{"formula": "a-Ta2O5 with an OH site density of 4.7 sites/nm²", "case": "reaction O-H* + hexyne → O-(hexyne·H)* (hexyne = 3-hexyne), 1.27 nm² surface unit cell", "xc": "ωB97M-V//r²SCAN+rVV10", "remark": "r2SCAN+rVV10 missed its lab check on barriers; a lower path may exist; one patch of a glass that a learned potential made; the saddle may be that of another motion; the slab has a lower form", "activation barrier (from the adsorbed state) [eV]": 1.62, "transition-state energy (relative to the separated reactants) [eV]": 0.63}
{"formula": "bare Pt(111) surface", "case": "reaction Hf(MeCp)2Me2 → Hf(MeCp)2Me* + Me* (Hf(MeCp)2Me2 = dimethylbis(methylcyclopentadienyl)hafnium), 1.07 nm² surface unit cell", "xc": "RPBE//r²SCAN+rVV10", "remark": "r2SCAN+rVV10 missed its lab check on barriers; a lower, reacted state exists; its electronic state is in doubt", "activation barrier (from the adsorbed state) [eV]": 0.61}
{"formula": "methylated a-SiO2 (SiOCH model) with 2.8 Si-CH3 and 1.4 OH per nm²", "case": "reaction O-H* + HfCp(OMe)3 → O-Hf(OMe)3* + CpH (HfCp(OMe)3 = (cyclopentadienyl)trimethoxohafnium), 1.45 nm² surface unit cell", "xc": "optB88-vdW//r²SCAN+rVV10", "remark": "r2SCAN+rVV10 missed its lab check on barriers; one patch of a glass that a learned potential made; the slab may have a lower form", "activation barrier (from the adsorbed state) [eV]": 0.89, "transition-state energy (relative to the separated reactants) [eV]": -0.35}
{"formula": "ZnF2 (110)", "case": "ligand transfer F* + BCl3 → Cl* + BFCl2, which hands Cl to a top Zn atom (originally bonded to 5 F), surface unit cell of 1.65 nm²", "xc": "rev-vdW-DF2//r²SCAN+rVV10", "remark": "r2SCAN+rVV10 missed its lab check on barriers; no saddle was found", "activation barrier (from the adsorbed state) [eV]": 0.22, "overall barrier (largest rise from any state to a later one, desorption included) [eV]": 0.22}
{"formula": "Si(001)-2x1:H", "case": "reaction SiHCl(g) + H* → SiH2Cl* (insertion in a surface bond) at a surface Si atom, surface cell area 2.36 nm²", "xc": "rev-vdW-DF2//r²SCAN+rVV10", "remark": "not checked against measurements", "activation barrier (from the adsorbed state) [eV]": 0.19, "transition-state energy (relative to the separated reactants) [eV]": -0.62, "reverse barrier [eV]": 1.63}
{"formula": "bare W(110) surface", "case": "reaction Br* + H* → HBr (ligand's removal by adsorbed hydrogen; following HBr → Br* + H*), surface cell area 1.13 nm²", "xc": "r²SCAN+rVV10", "remark": "not checked against measurements; no saddle was found", "activation barrier [eV]": 3.29}
{"formula": "amorphous Si3N4 with 4.3 NH2 and 4.3 NH per nm²", "case": "reaction N-H* + AlHMe2 → N-AlMe2* + H2 (AlHMe2 = hydridodimethylaluminium), 1.16 nm² cell", "xc": "optB88-vdW//r²SCAN+rVV10", "remark": "r2SCAN+rVV10 missed its lab check on barriers; a higher saddle may lie on the way; its edge-sharing tetrahedra may be unusually reactive; one patch of a glass that a learned potential made; the slab has a lower form", "activation barrier (from the adsorbed state) [eV]": 0.72, "transition-state energy (relative to the separated reactants) [eV]": -1.12}
{"formula": "clean (100) surface of TiN", "case": "reaction [C5H7O2]* + Ru(chd)(CO)3 → [C5H7O2]Ru(chd)(CO)2* + CO (Ru(chd)(CO)3 = tricarbonyl(1,3-cyclohexadiene)ruthenium) at a full inhibitor layer of acetylacetone (enol) (bound by Hacac → C5H7O2* + ½ H2; 3.4 per nm²), 1.78 nm² surface unit cell", "xc": "optB88-vdW//r²SCAN+rVV10", "remark": "not checked against measurements; a structure isn't fully relaxed; from a constrained structure, not a true saddle; its electronic state is in doubt", "activation barrier (from the adsorbed state) [eV]": 5.68}
{"formula": "amorphous InGaZnO4 surface bearing 6.9 OH groups per nm²", "case": "reaction O-Sn(OMe)3* + H2O → O-Sn(OH)(OMe)2* + MeOH (co-reactant's ligand exchange; following O-H* + Sn(OMe)4 → O-Sn(OMe)3* + MeOH; the grafted Sn is bonded to one O and one OH of the surface), surface cell area 1.16 nm²", "xc": "ωB97M-V//r²SCAN+rVV10", "remark": "r2SCAN+rVV10 missed its lab check on barriers; a higher saddle may lie on the way; one patch of a glass that a learned potential made; the barrier may be largely the molecule's release from another site", "activation barrier (from the adsorbed state) [eV]": 1.02, "transition-state energy (relative to the separated reactants) [eV]": 0.00, "reverse barrier (from the adsorbed products) [eV]": 0.66, "overall barrier (largest rise from any state to a later one, desorption included) [eV]": 1.27}
{"formula": "otherwise H-terminated Si(110)", "case": "reaction Si2H6(g) → Si2H5* + H* (dissociative adsorption) at two bonded surface atoms (bare Ge and bare Ge), surface cell area 1.25 nm²", "xc": "HSE06-D3(BJ)//r²SCAN+rVV10", "remark": "r2SCAN+rVV10 missed its lab check on barriers", "activation barrier (from the adsorbed state) [eV]": 0.65, "transition-state energy (relative to the separated reactants) [eV]": 0.07, "reverse barrier [eV]": 2.05, "overall barrier (largest rise from any state to a later one) [eV]": 0.65}
{"formula": "non-crystalline AlF3", "case": "ligand transfer F* + AlCl(CH3)2 → Cl* + AlF(CH3)2, which hands Cl to a top Al atom (originally bonded to 5 F), surface unit cell of 1.39 nm²", "xc": "RPBE//r²SCAN+rVV10", "remark": "r2SCAN+rVV10 missed its lab check on barriers; a higher saddle may lie on the way; a lower path may exist; one site of one small amorphous model; the barrier may be largely the molecule's release from another site", "activation barrier (from the adsorbed state) [eV]": 0.86, "transition-state energy (relative to the separated reactants) [eV]": -0.15, "reverse barrier (from the adsorbed products) [eV]": 0.11, "overall barrier (largest rise from any state to a later one, desorption included) [eV]": 1.13}
{"formula": "am-HfO2 with 6.7 F per nm² of surface", "case": "etch step *HfF5 + HCl(g) → *HfF5-Cl + H (on 1 O) (HCl splitting its H-Cl bond), at a site where one Hf atom starts bonded to F at 1.89, F at 2.06, F at 2.09, F at 2.15, F at 2.16, O at 1.96 Å, 1.19 nm² cell", "xc": "r²SCAN+rVV10", "remark": "not checked against measurements; one patch of a glass that a learned potential made; one site of one small amorphous model; the surface is metastable, as it has a lower form", "activation barrier (from the adsorbed state) [eV]": 0.31, "transition-state energy (relative to the separated reactants) [eV]": -0.09, "reverse barrier [eV]": 0.25, "overall barrier (largest rise from any state to a later one) [eV]": 0.31}
{"formula": "borophosphosilicate glass with three B and two P to 14 Si (modelled as Si28B6P4O75)", "case": "reaction Si-O + H2 → Si-H + H-O of one molecule with one Si-O bond, at one 1.62 Å bond picked for a low product, with the attacked Si bonded to 4 O, and the leaving O to 1 B and 1 Si at an angle of 121° to the bond", "xc": "r²SCAN on r²SCAN+rVV10 geometries", "remark": "barely checked against measurements; the glass is a bond-switching model; other bonds change too; probably about 0.2 eV too low, to judge by coupled cluster on molecules", "activation barrier (from the molecule's lowest state beside the bond) [eV]": 2.24}
{"formula": "H-terminated InN(0001) apart from the reaction site", "case": "reaction In(CH3)3(g) + NH2* → NH(In(CH3)2)* + CH4(g) (exchange with a surface group; the two bonds swap partners) at a surface In atom, fractional H surface coverage 0.75, In-H at a neighbouring site, slab supercell with 1.30 nm² surface area per side", "xc": "HSE06-D3(BJ)//r²SCAN+rVV10", "remark": "not checked against measurements; a lower path may exist; the surface rearranged as it relaxed", "activation barrier (from the adsorbed state) [eV]": 1.23, "transition-state energy (relative to the separated reactants) [eV]": 0.50, "reverse barrier (from the adsorbed products) [eV]": 2.17, "overall barrier (largest rise from any state to a later one, desorption included) [eV]": 1.23}
{"formula": "bare wurtzite ZnO(10-10)", "case": "etch step COF2(g) → COF (on 1 O and 1 Zn) + F (on 2 Zn) (COF2 breaking its C-F bond), 1.34 nm² cell", "xc": "HSE06-D3(BJ)//r²SCAN+rVV10", "remark": "not checked against measurements; the path starts from an adduct; the saddle covers only a later part of the step", "activation barrier (from the adsorbed state) [eV]": 0.26, "transition-state energy (relative to the separated reactants) [eV]": -1.14}
{"formula": "Nb(110) bearing 0.8 terrace Cl per nm²", "case": "etch step *NbOCl2 + *Cl → NbOCl3(g) (the Nb is an adatom, and takes Cl from the terrace), surface unit cell of 1.23 nm²", "xc": "r²SCAN+rVV10", "remark": "not checked against measurements; a higher saddle may lie on the way", "activation barrier [eV]": 0.51, "reverse barrier (from the adsorbed products) [eV]": 0.17, "overall barrier (largest rise from any state to a later one, desorption included) [eV]": 5.78}
{"formula": "otherwise clean GaAs(001)-β2(2×4) surface", "case": "reaction Ga(CH3)2* → GaCH3* + CH3* (decomposition of an adsorbed fragment; the group's CH3 moves to a surface Ga atom that is two bonds from its site, and its Ga atom bonds to a surface As atom that is bonded to its site) at a threefold atom at the trench's edge and the dimer atom that it bears (Ga-CH3 and As-Ga(CH3)2), surface cell area 2.55 nm²", "xc": "rev-vdW-DF2//r²SCAN+rVV10", "remark": "r2SCAN+rVV10 missed its lab check on barriers; the surface rearranged as it relaxed", "activation barrier [eV]": 1.22, "reverse barrier [eV]": 0.85}
{"formula": "bare Ru(0001) surface", "case": "reaction Ni(CO)4 → Ni(CO)3* + CO* (dissociative adsorption), surface cell area 1.01 nm²", "xc": "rev-vdW-DF2//r²SCAN+rVV10", "remark": "r2SCAN+rVV10 missed its lab check on barriers; a higher saddle may lie on the way; a lower path may exist; other bonds change too", "activation barrier (from the start of the path) [eV]": 0.01, "transition-state energy (relative to the separated reactants) [eV]": -3.72, "reverse barrier [eV]": 0.02}
{"formula": "bare Rh(111)", "case": "etch step SF6(g) → 3 F (each on 1 Rh) + SF3 (near the surface, with no covalent bond to it), where the SF3 is held as a cation (SF6 breaking its S-F bond), 0.99 nm² cell", "xc": "rev-vdW-DF2//r²SCAN+rVV10", "remark": "not checked against measurements; its electronic state is in doubt; r2SCAN+rVV10's magnetism here may be an artefact", "activation barrier (from the adsorbed state) [eV]": 0.28, "transition-state energy (relative to the separated reactants) [eV]": 0.10, "reverse barrier [eV]": 1.89, "overall barrier (largest rise from any state to a later one) [eV]": 0.28}
{"formula": "amorphous Al2O3 with 7.2 OH per nm²", "case": "reaction C5H9O2* + H* → tBuCOOH at a full inhibitor layer of pivalic acid (bound by tBuCOOH + OH* → C5H9O2* + H2O; 3.6 per nm²), 1.11 nm² cell", "xc": "ωB97M-V//r²SCAN+rVV10", "remark": "r2SCAN+rVV10 missed its lab check on layers' densities and losses; one patch of a glass that a learned potential made; the slab has a lower form", "activation barrier [eV]": 1.03, "reaction energy (to the adsorbed products) [eV]": 0.51, "reaction energy (to the separated products) [eV]": 1.71, "desorption energy of the gaseous product [eV]": 1.20}
{"formula": "amorphous MgSiO3", "case": "reaction Mg-O + H2O → Mg-OH + H-O of one molecule with one Mg-O bond, at one 3.04 Å bond picked as typical, with the attacked Mg bonded to 5 O, and the leaving O to 2 Si at angles of 77° and 149° to the bond", "xc": "PBE0-D3(BJ) on r²SCAN+rVV10 geometries", "remark": "barely checked against measurements; a learned potential made the glass; other bonds change too; probably about 0.2 eV too low, to judge by coupled cluster on molecules; the search is unsure in glasses with a metal; includes the molecule's move from another atom, where it may react more easily; the attacked bond doesn't fully break", "activation barrier (from the molecule's lowest state beside the bond) [eV]": 1.91}
{"formula": "clean AlN(10-10)", "case": "reaction Mg (adatom) + Al (top layer) → Mg (top layer) + Al (adatom) (an adatom's exchange into the top layer), 1.23 nm² cell", "xc": "rev-vdW-DF2//r²SCAN+rVV10", "remark": "not checked against measurements", "activation barrier (from an intermediate) [eV]": 1.63, "reverse barrier [eV]": 1.15}
{"formula": "bare NiSi(010), in the setting Pnma, whose b is the shortest axis", "case": "etch step SF6(g) → 2 F (each on 1 Si) + SF4 (on 1 Ni), where the SF4 is held only through its F, with no bond from its S to the surface (SF6 breaking its S-F bond), 1.13 nm² cell", "xc": "rev-vdW-DF2//r²SCAN+rVV10", "remark": "not checked against measurements; a structure isn't fully relaxed; the surface is metastable, as it has a lower form", "activation barrier (from the adsorbed state) [eV]": 0.10, "transition-state energy (relative to the separated reactants) [eV]": -0.09, "reverse barrier [eV]": 4.95, "overall barrier (largest rise from any state to a later one) [eV]": 0.10}
{"formula": "adsorbate-free MgO(100)", "case": "etch step CH3Cl(g) → CH3 (on 1 O) + Cl (on 1 Mg) (CH3Cl breaking its C-Cl bond), 1.41 nm² supercell", "xc": "RPBE//r²SCAN+rVV10", "remark": "not checked against measurements", "activation barrier (from the adsorbed state) [eV]": 1.67, "transition-state energy (relative to the separated reactants) [eV]": 1.79, "reverse barrier [eV]": 1.46, "overall barrier (largest rise from any state to a later one) [eV]": 1.79}